{"compound": "Al4NiPt3", "space_group": "P4/mmm", "system": "point defect V_Pt^{0} (14-fold site), 32 atoms per supercell, pure elements as reference", "method": "GGA-PBEsol", "defect formation energy [eV]": 1.22}
{"compound": "In2AgNiPd", "space_group": "P3m1", "system": "point defect Zn_Pd (next to 6 Ag, 2 In and 3 Ni), 1-in-6 replacement", "method": "r²SCAN", "substitution energy E_sub [eV]": 0.21}
{"compound": "ordered HfSe1.5Te0.5", "space_group": "P3m1", "method": "DFT-LDA", "D(E) averaged from about 0.4 eV below to about 0.4 eV above E_F [states/eV per atom]": 0.213}
{"compound": "Pb4O2SBr2", "space_group": "C2/m", "system": "(010)-oriented surface, 4.1 Å slab", "method": "HSE", "calculated energy band gap [eV]": 3.11}